Calculations on Ca2NiF6 (P42/mnm) with r2SCAN+U yield a shear modulus of 28.9 GPa, a Young's modulus of 77.9 GPa, a Poisson ratio of 0.35, a density of 3.30 g/cm³, a hydrostatic bulk modulus of 85.0 GPa and a universal anisotropy index of 2.7. With r2SCAN meta-GGA, we obtain for PtHg (P4/mmm, No. 123) a shear modulus of 36.5 GPa, a Young's modulus of 102 GPa, a Poisson ratio of 0.40, a density of 18.7 g/cm³, a hydrostatic bulk modulus of 164 GPa and a universal anisotropy index of 0.37.